First-principles data

hybrid DFT (HSE06) gives Y2ZrScP2 in Immm (+1.6% biaxial strain in the (001) plane) a calculated band gap of 0.00 eV.